WC run on Bi₂FeAlO₆ (R3), (0001) biaxial strain, ε = +1.5% finished: net magnetic moment μ = 0.50 μ_B/atom
HSE run on MnI2 (P-3m1), at 6 GPa (remark: not the ground state) finished: net magnetic moment μ = 1.67 μ_B/atom
GGA-PBE run on SbNb₂AsO₁₀ (Pm), (001) biaxial strain, ε = +1.2% finished: calculated band gap Eg = 0.00 eV
PBE0 run on In₂Ga₂AsSb₃ (Cm), (001) in-plane biaxial strain of +1.5%, no out-of-plane cell relaxation finished: calculated Eg^dir = 0.783 eV